Relaxed structures from a DFT study of interstitial O near the interface of SiO2 on GaN(1-100)

They can include metastable forms and reference structures, such as a clean host or a free molecule. Learned potentials proposed many of the starting structures, and made any amorphous part.

A periodic cell (Ga80H4N80O71Si35, charge +2), relaxed in r2SCAN:
270
Lattice="12.7344 0 0 0 10.3688 0 -0.7418 0.9081 25.2844" pbc="T T T"
N 10.891 4.691 0.432
Ga 10.911 2.717 0.583
N 4.579 4.842 0.621
Ga 10.948 7.927 0.635
Ga 1.397 8.037 0.605
N 10.861 9.876 0.634
N 1.471 10.025 0.598
Ga 1.407 2.791 0.668
N 7.712 4.606 0.703
N 1.399 4.744 0.661
Ga 7.741 8.017 0.73
Ga 4.595 2.885 0.786
Ga 4.542 8.065 0.798
N 4.625 10.014 0.823
Ga 7.738 2.695 0.935
N 7.702 9.973 0.901
Ga 12.529 0.232 1.48
Ga 9.341 5.348 1.542
Ga 12.487 5.416 1.464
N 12.517 2.182 1.567
Ga 6.17 5.418 1.646
Ga 2.971 5.477 1.583
N 9.35 7.301 1.617
N 12.553 7.368 1.586
Ga 9.362 0.207 1.706
Ga 2.988 0.284 1.681
N 9.41 2.147 1.722
N 2.987 2.233 1.674
N 2.925 7.418 1.674
N 6.164 7.367 1.676
Ga 6.147 0.269 1.825
N 6.117 2.203 1.825
N 12.51 4.784 3.348
Ga 12.516 2.823 3.402
N 2.975 4.812 3.431
N 9.351 4.774 3.421
Ga 12.535 8.008 3.411
N 12.532 9.972 3.367
Ga 9.377 2.822 3.513
Ga 2.968 2.858 3.49
N 6.156 4.803 3.493
Ga 2.941 8.028 3.493
Ga 6.158 8.006 3.514
Ga 9.356 7.975 3.458
N 9.356 9.928 3.517
N 2.971 9.984 3.495
Ga 6.153 2.856 3.599
N 6.154 9.95 3.604
Ga 1.355 5.43 4.331
Ga 10.953 5.418 4.339
Ga 7.776 0.236 4.436
Ga 10.971 0.228 4.365
Ga 1.355 0.255 4.356
Ga 4.542 0.256 4.442
N 1.361 2.208 4.374
N 7.779 2.191 4.442
N 10.968 2.182 4.406
Ga 4.549 5.443 4.393
Ga 7.773 5.421 4.385
N 1.357 7.381 4.403
N 4.547 7.389 4.41
N 7.765 7.367 4.402
N 10.96 7.369 4.375
N 4.542 2.207 4.451
Ga 1.364 2.845 6.208
Ga 10.945 2.839 6.228
N 1.365 4.798 6.191
N 4.563 4.803 6.239
N 7.765 4.793 6.232
N 10.942 4.793 6.198
Ga 1.372 8.025 6.228
Ga 4.558 8.026 6.243
Ga 7.754 8.019 6.235
Ga 10.956 8.017 6.213
N 1.37 9.981 6.204
N 10.952 9.97 6.213
Ga 7.77 2.842 6.264
Ga 4.558 2.853 6.265
N 4.553 9.975 6.263
N 7.76 9.969 6.264
Ga 2.952 0.257 7.137
N 2.954 2.207 7.14
Ga 2.951 5.436 7.132
Ga 6.169 5.436 7.149
Ga 12.521 5.435 7.143
N 9.359 7.378 7.123
Ga -0.204 10.616 7.14
Ga 6.156 10.622 7.147
Ga 9.365 10.622 7.138
N 6.167 2.206 7.16
N 9.361 2.205 7.179
N 12.523 2.201 7.154
Ga 9.363 5.425 7.152
N -0.199 7.387 7.182
N 2.965 7.388 7.16
N 6.155 7.387 7.157
Ga 9.342 8.031 8.934
Ga -0.221 2.858 8.976
Ga 2.969 2.854 8.961
Ga 6.174 2.857 8.989
Ga 9.345 2.855 9.018
N -0.219 4.811 8.996
N 2.952 4.805 8.976
N 6.176 4.809 8.996
N 9.363 4.801 9.004
Ga -0.181 8.024 9.025
Ga 2.991 8.035 8.989
Ga 6.152 8.029 8.996
N -0.207 9.974 8.983
N 2.965 9.981 8.97
N 6.15 9.978 8.973
N 9.349 9.986 8.972
N 1.374 2.193 9.853
N 4.571 2.201 9.861
N 10.94 2.224 9.94
Ga 1.365 5.446 9.928
Ga 4.558 5.45 9.875
Ga 7.778 5.422 9.941
N 7.77 7.378 9.866
N 10.921 7.374 9.885
Ga 1.384 10.613 9.893
Ga 4.557 10.615 9.886
Ga 7.739 10.642 9.868
Ga 10.941 10.649 9.875
N 7.748 2.228 9.953
Ga 10.941 5.411 9.979
N 1.444 7.401 9.99
N 4.557 7.402 9.959
Ga 10.773 8.117 11.622
Ga 1.383 2.831 11.652
Ga 4.57 2.865 11.664
N 1.343 4.803 11.747
N 4.554 4.82 11.686
Ga 7.76 8.048 11.659
N 1.421 9.966 11.727
N 4.54 9.97 11.706
N 7.714 9.993 11.667
N 10.902 10.01 11.698
Ga 10.952 2.814 11.799
Ga 7.721 2.866 11.813
N 7.803 4.808 11.808
N 10.927 4.774 11.841
Ga 4.594 8.033 11.823
Ga 1.616 8.078 11.825
O -0.208 7.554 12.274
N 2.976 2.232 12.526
N -0.148 2.056 12.629
N 6.238 7.348 12.608
Ga 9.291 10.628 12.605
N 6.105 2.167 12.721
N 9.332 2.177 12.663
Ga 2.971 5.398 12.68
Ga 6.15 5.395 12.653
N 9.336 7.448 12.695
Ga -0.212 10.447 12.68
Ga 2.99 10.644 12.694
Ga 6.135 10.575 12.663
Ga -0.2 5.114 12.906
Ga 9.365 5.447 12.852
N 3.065 7.378 13.068
N -0.283 6.905 13.516
H 9.35 2.453 13.649
Si 2.917 2.844 14.188
O 2.831 4.432 14.185
O 5.986 4.445 14.185
O -0.244 9.436 14.218
O 6.036 9.558 14.175
O 9.114 9.817 14.191
H 2.923 10.233 14.164
Si 0.07 2.545 14.307
Si 5.791 2.868 14.338
Si 6.308 7.986 14.259
Si 9.155 8.227 14.308
O -0.225 4.106 14.393
O 9.485 5.105 14.633
O 1.579 2.161 14.793
O 4.313 2.363 14.825
Si 12.028 8.033 14.822
O 5.13 7.092 14.919
Si 3.56 7.524 14.904
O 7.76 7.626 14.893
O 11.735 1.649 15.111
O 10.457 7.84 15.158
O 6.747 2.217 15.422
O 3.652 8.971 15.674
O 2.733 6.524 15.863
O 0.006 7.382 16.073
Si 9.433 4.683 16.194
O 10.373 3.395 16.438
Si 11.369 2.168 16.605
O 7.959 4.171 16.598
Si 7.299 2.732 16.856
O 8.222 1.466 17.181
O 0.011 2.663 17.278
O 9.841 5.78 17.313
Si 3.882 9.216 17.295
O 10.753 0.958 17.464
Si 2.758 6.466 17.516
Si 0.067 7.655 17.672
O 0.345 9.248 17.735
O 2.768 10.337 17.652
O 3.646 7.748 17.948
O 5.272 9.674 18.009
O 6.274 2.981 18.061
O 3.42 5.13 18.131
O 1.269 6.665 18.12
Si 9.326 1.017 18.23
O 11.47 7.361 18.504
Si 1.455 10.071 18.562
Si 10.131 6.485 18.739
Si 0.42 2.558 18.839
O 9.003 9.938 18.781
O 1.587 3.593 19.101
O 0.894 1.06 19.176
O 8.873 7.406 19.17
O 4.099 2.796 19.319
Si 3.09 4.052 19.313
O 9.377 2.169 19.369
Si 5.69 2.57 19.503
Si 5.632 9.864 19.612
O 1.871 9.061 19.721
O 6.041 1.04 19.839
O 11.901 2.949 19.758
Si 8.532 8.831 19.843
O 10.425 5.516 20.016
O 6.923 8.971 20.058
Si 10.585 2.335 20.441
O 4.333 9.58 20.561
O 6.3 3.435 20.741
O 3.185 4.672 20.795
O 10.935 0.842 20.924
O 3.315 7.235 20.882
Si 2.944 8.786 20.87
O 8.163 5.255 21.226
O 5.508 5.877 21.231
O 9.431 9.038 21.2
Si 9.756 4.981 21.391
O 10.072 3.397 21.543
Si 3.904 5.903 21.507
Si 6.658 4.778 21.557
O 12.071 8.93 21.789
Si 10.724 9.853 21.772
O 2.085 9.114 22.191
O 10.353 5.676 22.764
Si 0.591 9.25 22.799
O 3.511 5.811 23.093
O 0.313 10.838 23.124
O 6.626 4.676 23.192
O 10.525 10.394 23.285
O 2.636 0.892 23.837
O 8.215 11.012 23.821
O 8.268 6.596 23.95
O 5.436 11.06 23.886
Si 9.876 6.437 24.113
Si 1.098 1.276 24.248
O 5.646 6.869 24.161
O 0.547 8.391 24.17
Si 9.756 1.012 24.263
Si 6.888 5.856 24.252
O 10.096 2.578 24.363
O 0.784 2.839 24.357
Si 4.048 6.639 24.355
O 10.444 7.901 24.367
Si 6.869 1.161 24.532
Si 4.037 1.3 24.488
O 4.102 2.895 24.539
O 3.473 8.115 24.517
H 7.106 8.712 24.487
O 6.987 2.732 24.659
H 0.686 5.997 24.981

A periodic cell (Ga80H4N80O71Si35, charge -1, net moment 1 μB), relaxed in r2SCAN:
270
Lattice="12.7344 0 0 0 10.3688 0 -0.7418 0.9081 25.2844" pbc="T T T"
N 10.893 4.693 0.426
Ga 10.914 2.719 0.592
N 4.575 4.844 0.624
Ga 10.938 7.923 0.636
Ga 1.399 8.039 0.621
N 10.863 9.878 0.627
N 1.477 10.029 0.596
Ga 1.411 2.793 0.678
N 7.712 4.605 0.695
N 1.4 4.746 0.664
Ga 7.751 8.012 0.673
Ga 4.602 2.887 0.798
Ga 4.556 8.066 0.801
N 4.631 10.019 0.813
Ga 7.744 2.695 0.944
N 7.709 9.983 0.885
Ga 12.529 0.232 1.489
Ga 9.338 5.358 1.549
Ga 12.487 5.418 1.475
N 12.521 2.183 1.566
Ga 6.175 5.428 1.649
Ga 2.971 5.48 1.596
N 9.347 7.306 1.612
N 12.549 7.37 1.581
Ga 9.36 0.204 1.71
Ga 2.996 0.285 1.687
N 9.416 2.148 1.72
N 2.99 2.235 1.673
N 2.93 7.421 1.67
N 6.172 7.372 1.661
Ga 6.16 0.267 1.823
N 6.121 2.205 1.822
N 12.512 4.782 3.344
Ga 12.52 2.82 3.411
N 2.978 4.809 3.429
N 9.355 4.77 3.413
Ga 12.534 8.004 3.418
N 12.536 9.968 3.36
Ga 9.384 2.819 3.518
Ga 2.975 2.855 3.498
N 6.161 4.801 3.482
Ga 2.951 8.025 3.499
Ga 6.171 8.001 3.501
Ga 9.359 7.967 3.454
N 9.362 9.925 3.509
N 2.976 9.982 3.488
Ga 6.16 2.853 3.599
N 6.16 9.949 3.59
Ga 1.358 5.428 4.341
Ga 10.954 5.417 4.348
Ga 1.36 0.248 4.363
Ga 7.78 0.229 4.438
Ga 10.972 0.22 4.373
Ga 4.552 0.251 4.443
N 1.366 2.204 4.368
N 4.548 2.204 4.443
N 7.785 2.187 4.434
N 10.973 2.177 4.402
Ga 4.558 5.443 4.396
Ga 7.776 5.421 4.387
N 1.362 7.379 4.394
N 4.559 7.387 4.396
N 7.767 7.364 4.395
N 10.961 7.365 4.372
Ga 1.371 2.835 6.216
Ga 10.954 2.829 6.236
N 1.371 4.79 6.184
N 4.575 4.796 6.226
N 7.771 4.785 6.22
N 10.947 4.784 6.192
Ga 1.377 8.014 6.237
Ga 4.572 8.02 6.239
Ga 7.761 8.012 6.235
Ga 10.959 8.004 6.224
N 1.375 9.972 6.195
N 4.56 9.97 6.248
N 10.959 9.96 6.206
Ga 4.566 2.845 6.266
Ga 7.78 2.834 6.265
N 7.766 9.963 6.251
N -0.203 2.188 7.148
N 2.964 2.198 7.128
Ga 2.963 5.43 7.132
N 2.982 7.38 7.135
N 9.355 7.37 7.115
Ga 2.96 10.615 7.139
Ga 6.161 10.61 7.146
Ga 9.369 10.609 7.141
N 6.175 2.199 7.151
N 9.368 2.194 7.169
Ga -0.208 5.425 7.156
Ga 6.179 5.43 7.152
Ga 9.366 5.42 7.155
N -0.195 7.375 7.172
N 6.162 7.38 7.155
Ga -0.199 10.599 7.153
Ga 9.35 8.02 8.948
Ga -0.21 2.838 8.986
Ga 2.974 2.839 8.961
Ga 6.185 2.849 8.987
Ga 9.363 2.837 9.021
N -0.211 4.792 8.993
N 2.972 4.788 8.955
N 6.19 4.8 8.988
N 9.362 4.78 8.986
Ga -0.183 7.99 9.048
Ga 3.001 8.027 8.98
Ga 6.163 8.018 9.007
N -0.2 9.949 8.974
N 2.975 9.974 8.953
N 6.153 9.968 8.957
N 9.348 9.978 8.959
N 1.389 2.167 9.841
N 4.584 2.189 9.851
N 7.757 2.219 9.944
N 10.95 2.191 9.931
Ga 1.384 5.446 9.931
Ga 4.567 5.44 9.871
Ga 7.794 5.412 9.949
N 1.475 7.389 9.929
N 7.773 7.366 9.876
N 10.893 7.362 9.859
Ga 1.39 10.578 9.905
Ga 4.56 10.599 9.883
Ga 7.74 10.63 9.856
Ga 10.947 10.604 9.887
Ga 10.937 5.413 9.977
N 4.566 7.392 9.954
Ga 1.397 2.823 11.643
N 7.707 9.978 11.641
Ga 4.58 2.856 11.653
N 1.395 4.763 11.72
N 4.58 4.81 11.676
Ga 7.795 8.034 11.68
Ga 10.932 7.999 11.72
N 1.428 9.941 11.72
N 10.909 9.944 11.686
N 4.543 9.961 11.692
Ga 10.978 2.816 11.795
Ga 7.752 2.868 11.808
N 10.897 4.746 11.81
N 7.826 4.81 11.813
Ga 4.579 8.026 11.825
Ga 1.518 8.033 11.876
N -0.125 7.198 12.038
N 2.999 2.218 12.52
N -0.132 2.004 12.593
N 9.352 2.145 12.633
Ga 6.171 5.391 12.643
N 6.236 7.344 12.611
Ga 6.139 10.56 12.643
Ga 9.311 10.591 12.553
N 6.126 2.159 12.709
Ga 2.979 5.383 12.664
Ga -0.214 10.388 12.67
Ga 2.982 10.616 12.694
Ga -0.226 5.368 12.789
N 9.338 7.475 12.758
Ga 9.42 5.483 12.887
N 3.086 7.366 13.087
H 9.363 2.401 13.622
O 11.749 6.587 14.009
O -0.325 9.248 14.113
Si 0.107 2.597 14.221
Si 2.952 2.839 14.17
O -0.129 4.152 14.201
O 2.934 4.431 14.189
O 6.006 4.44 14.183
O 5.98 9.554 14.164
O 8.986 9.874 14.162
H 2.893 10.24 14.157
Si 5.812 2.863 14.314
Si 6.278 7.984 14.253
Si 9.107 8.292 14.368
O 9.33 5.046 14.66
O 1.596 2.195 14.781
O 4.345 2.341 14.825
O 5.118 7.085 14.944
Si 3.548 7.519 14.888
O 7.711 7.66 14.932
Si 11.848 7.931 14.868
O 11.772 1.726 15.08
O 6.797 2.238 15.399
O 10.306 8.081 15.405
O 3.652 8.961 15.692
O 2.7 6.554 15.884
Si 9.415 4.689 16.217
O -0.017 7.561 16.154
O 10.428 3.455 16.47
Si 11.408 2.211 16.572
O 7.99 4.135 16.745
Si 7.285 2.705 16.861
O 8.173 1.418 17.217
O 0.048 2.653 17.293
O 9.831 5.812 17.318
Si 3.86 9.228 17.291
O 10.755 1.001 17.413
Si 2.713 6.523 17.526
O 2.738 10.349 17.641
Si 0.025 7.756 17.73
O 0.263 9.35 17.914
O 6.189 2.929 18.013
O 3.633 7.777 17.982
O 5.237 9.706 18.038
Si 9.346 1.006 18.2
O 3.376 5.184 18.152
O 1.244 6.765 18.165
O 11.443 7.396 18.572
Si 1.465 10.138 18.618
Si 10.116 6.499 18.746
O 9.089 9.914 18.764
Si 0.421 2.606 18.857
O 1.526 3.704 19.146
O 8.845 7.398 19.205
O 0.985 1.154 19.251
O 4.033 2.821 19.298
Si 3.052 4.102 19.321
O 9.371 2.14 19.364
Si 5.626 2.589 19.476
Si 5.625 9.889 19.629
O 11.874 2.965 19.748
Si 8.557 8.85 19.836
O 1.919 9.141 19.77
O 5.978 1.075 19.875
O 10.407 5.508 20.014
O 6.952 9.037 20.042
Si 10.57 2.332 20.434
O 4.378 9.557 20.631
O 6.251 3.489 20.683
O 3.2 4.676 20.817
O 10.957 0.851 20.924
O 3.286 7.237 20.886
Si 2.965 8.799 20.912
O 8.148 5.252 21.22
O 5.5 5.92 21.238
O 9.444 9.056 21.202
Si 9.741 4.98 21.391
O 10.045 3.389 21.534
Si 6.636 4.797 21.544
Si 3.897 5.921 21.525
O 12.085 8.94 21.792
Si 10.738 9.865 21.779
O 2.098 9.104 22.232
O 10.354 5.671 22.756
Si 0.595 9.254 22.819
O 3.488 5.821 23.101
O 0.326 10.845 23.126
O 6.599 4.664 23.17
O 10.536 10.411 23.283
O 2.643 0.909 23.83
O 8.225 11.045 23.802
O 8.263 6.548 23.918
O 5.443 11.091 23.874
Si 9.868 6.429 24.114
O 5.635 6.841 24.146
Si 6.877 5.835 24.248
O 0.53 8.395 24.182
Si 9.762 1.025 24.267
Si 1.105 1.283 24.257
O 10.114 2.589 24.359
O 0.787 2.845 24.356
Si 4.041 6.638 24.369
O 10.414 7.903 24.35
H 7.086 8.729 24.449
Si 6.88 1.177 24.532
Si 4.044 1.315 24.492
O 4.094 2.91 24.536
O 3.477 8.118 24.516
O 6.994 2.749 24.656
H 0.687 6.003 24.985

A periodic cell (Ga80H4N80O71Si35, charge +1, net moment 1 μB), relaxed in r2SCAN:
270
Lattice="12.7344 0 0 0 10.3688 0 -0.7418 0.9081 25.2844" pbc="T T T"
N 10.874 4.7 0.421
Ga 10.893 2.725 0.58
N 4.558 4.845 0.623
Ga 10.92 7.934 0.634
Ga 1.382 8.045 0.604
N 10.842 9.886 0.635
N 1.455 10.034 0.591
Ga 1.392 2.798 0.669
N 7.691 4.617 0.693
N 1.382 4.751 0.66
Ga 7.717 8.02 0.674
Ga 4.581 2.889 0.791
Ga 4.537 8.068 0.793
N 4.612 10.021 0.817
Ga 7.718 2.703 0.931
N 7.686 9.988 0.891
Ga 12.51 0.239 1.478
Ga 9.316 5.365 1.534
Ga 12.468 5.425 1.458
N 12.501 2.189 1.563
Ga 6.151 5.433 1.645
Ga 2.954 5.485 1.584
N 9.321 7.313 1.603
N 12.535 7.377 1.578
Ga 9.335 0.213 1.705
Ga 2.976 0.288 1.679
N 2.97 2.238 1.674
N 9.392 2.157 1.714
N 2.911 7.426 1.67
N 6.142 7.376 1.679
Ga 6.138 0.272 1.825
N 6.1 2.211 1.825
N 12.492 4.79 3.342
Ga 12.5 2.828 3.399
N 2.959 4.817 3.429
N 9.325 4.778 3.41
Ga 9.321 7.977 3.433
Ga 12.515 8.012 3.405
N 12.517 9.976 3.365
Ga 9.357 2.826 3.505
Ga 2.957 2.862 3.49
N 6.133 4.809 3.491
Ga 2.93 8.034 3.49
Ga 6.136 8.008 3.512
N 9.336 9.934 3.513
N 2.957 9.99 3.492
Ga 6.136 2.86 3.596
N 6.135 9.956 3.604
Ga 1.339 5.436 4.323
Ga 10.926 5.422 4.321
N 10.927 7.371 4.347
Ga 7.758 0.236 4.439
Ga 10.95 0.231 4.357
Ga 1.342 0.258 4.353
Ga 4.529 0.258 4.447
N 1.347 2.213 4.372
N 7.763 2.195 4.442
N 10.95 2.185 4.398
Ga 7.749 5.43 4.379
Ga 4.531 5.453 4.395
N 1.344 7.387 4.398
N 4.52 7.398 4.433
N 7.739 7.374 4.41
N 4.525 2.213 4.456
Ga 1.357 2.846 6.203
Ga 10.927 2.835 6.216
N 1.356 4.801 6.186
N 4.542 4.814 6.245
N 7.739 4.797 6.228
N 10.913 4.788 6.181
Ga 1.354 8.032 6.22
Ga 7.726 8.023 6.239
Ga 10.904 8.017 6.167
N 1.364 9.985 6.205
N 10.939 9.971 6.209
Ga 7.756 2.844 6.259
Ga 4.545 2.859 6.264
Ga 4.525 8.033 6.269
N 4.536 9.982 6.272
N 7.747 9.974 6.271
Ga 2.941 0.257 7.15
N 2.944 2.213 7.149
N 12.511 2.201 7.142
Ga 9.337 5.431 7.133
Ga 12.495 5.424 7.107
Ga 2.935 5.45 7.133
N 9.331 7.383 7.129
N 12.486 7.374 7.1
Ga 9.355 10.616 7.141
Ga 12.52 10.621 7.129
Ga 6.143 0.257 7.152
N 6.153 2.215 7.167
N 9.348 2.2 7.175
Ga 6.149 5.446 7.15
N 2.918 7.404 7.227
N 6.122 7.397 7.185
Ga 12.416 8.032 8.889
Ga -0.228 2.829 8.963
Ga 9.342 2.841 9.006
Ga 2.971 2.859 8.962
Ga 6.171 2.871 8.986
N -0.244 4.785 8.965
N 2.949 4.827 8.985
N 6.157 4.826 9.004
N 9.336 4.788 8.98
Ga 6.128 8.047 9.019
Ga 9.318 8.028 8.953
N -0.192 9.972 8.975
N 2.972 9.995 8.996
N 6.149 9.994 8.983
N 9.359 9.985 8.986
Ga 2.955 8.063 9.067
N 1.376 2.205 9.859
N 4.573 2.23 9.882
N 10.938 2.192 9.937
Ga 1.333 5.392 9.887
Ga 7.768 5.432 9.931
Ga 10.91 5.41 9.92
Ga 4.553 5.484 9.891
N 1.216 7.401 9.94
N 7.743 7.384 9.88
N 10.888 7.358 9.87
Ga 1.402 10.602 9.927
Ga 4.572 10.637 9.911
Ga 10.962 10.607 9.892
Ga 7.745 10.653 9.862
N 7.745 2.24 9.955
N 4.519 7.436 10.031
N 0.676 7.641 11.205
Ga 1.432 2.875 11.64
Ga 4.616 2.931 11.669
N 1.375 4.862 11.734
N 4.579 4.888 11.71
Ga 11.125 7.962 11.685
Ga 7.848 8.065 11.664
N 11.041 9.93 11.738
N 4.613 10.025 11.739
N 7.774 10.009 11.659
Ga 10.959 2.846 11.762
Ga 7.757 2.884 11.811
N 7.823 4.829 11.801
N 10.911 4.785 11.782
N 1.544 10.126 11.793
Ga 4.646 8.097 11.89
Ga 9.383 10.607 12.543
N -0.119 2.152 12.617
N 9.375 2.166 12.633
N 3.026 2.345 12.553
Ga -0.124 10.572 12.62
N 6.14 2.206 12.736
Ga 6.194 5.445 12.664
Ga 2.993 5.489 12.681
N 6.308 7.395 12.651
N 9.435 7.494 12.672
Ga 1.63 8.397 12.686
Ga 6.22 10.607 12.68
Ga 3.117 10.781 12.742
Ga -0.222 5.181 12.786
Ga 9.381 5.505 12.826
O 12.113 6.921 13.288
N 3.21 7.429 13.287
H 9.399 2.406 13.628
O 0.263 9.109 13.965
Si 2.951 2.963 14.202
O 2.838 4.544 14.195
O 6.034 4.49 14.196
O 6.126 9.602 14.204
O 9.182 9.891 14.166
H 3.006 10.293 14.185
Si 0.102 2.66 14.284
Si 5.826 2.916 14.345
O -0.238 4.218 14.328
Si 6.449 8.038 14.299
Si 9.285 8.3 14.27
O 9.411 5.182 14.62
Si 12.147 7.839 14.652
O 1.602 2.297 14.806
O 4.334 2.467 14.85
O 7.915 7.706 14.912
Si 3.772 7.483 15.035
O 11.847 1.65 15.072
O 5.351 7.123 15.056
O 10.632 8.054 15.123
O 6.756 2.233 15.434
O 3.759 8.94 15.768
O 0.136 7.159 15.89
O 2.976 6.447 15.973
Si 9.376 4.661 16.145
O 10.241 3.292 16.201
Si 11.309 2.158 16.522
O 7.918 4.184 16.648
Si 7.274 2.728 16.886
O 8.183 1.458 17.228
O 10.717 0.896 17.321
O -0.185 2.81 17.313
O 9.889 5.685 17.29
Si 3.956 9.197 17.373
Si 0.169 7.505 17.497
O 0.517 9.088 17.516
Si 2.889 6.415 17.609
O 2.851 10.333 17.712
O 5.358 9.652 18.049
O 6.235 2.933 18.089
O 1.339 6.542 18.06
O 3.683 7.749 18.07
Si 9.359 1.032 18.203
O 3.54 5.097 18.268
O 11.558 7.283 18.333
Si 1.461 9.991 18.47
Si 10.195 6.473 18.67
Si 0.395 2.523 18.797
O 0.73 0.957 18.939
O 9.026 10.007 18.864
O 1.685 3.426 18.956
O 8.972 7.458 19.067
O 9.551 2.258 19.244
Si 3.113 3.974 19.376
O 4.144 2.746 19.479
Si 5.738 2.519 19.566
O 1.824 9.056 19.71
Si 5.679 9.815 19.66
Si 8.583 8.821 19.846
O 6.09 0.988 19.91
O 12.047 2.927 19.91
O 10.453 5.561 19.997
O 6.97 8.908 20.079
Si 10.636 2.366 20.45
O 4.338 9.506 20.544
O 6.412 3.393 20.757
O 3.038 4.619 20.849
Si 2.919 8.749 20.845
O 10.861 0.854 20.939
O 3.255 7.185 20.87
O 8.146 5.326 21.166
O 5.419 5.766 21.206
O 9.463 8.985 21.214
Si 9.739 5.032 21.36
O 10.04 3.44 21.495
Si 6.667 4.777 21.545
Si 3.82 5.847 21.523
O 12.079 8.954 21.777
Si 10.72 9.856 21.793
O 2.084 9.116 22.169
O 10.329 5.706 22.741
Si 0.596 9.267 22.796
O 3.442 5.8 23.108
O 0.315 10.857 23.105
O 6.675 4.682 23.168
O 10.521 10.397 23.299
O 2.624 0.9 23.833
O 8.206 11.04 23.811
O 8.253 6.612 23.946
O 5.422 11.083 23.874
Si 9.859 6.453 24.108
O 5.608 6.825 24.115
Si 1.087 1.288 24.248
Si 6.878 5.862 24.246
O 0.547 8.412 24.162
Si 9.743 1.026 24.268
O 10.096 2.59 24.353
O 0.772 2.85 24.353
Si 4.017 6.632 24.357
O 10.437 7.912 24.359
Si 6.856 1.175 24.53
Si 4.025 1.313 24.489
O 4.073 2.909 24.534
O 3.46 8.113 24.512
H 7.008 8.735 24.451
O 6.96 2.748 24.652
H 0.673 6.003 24.979
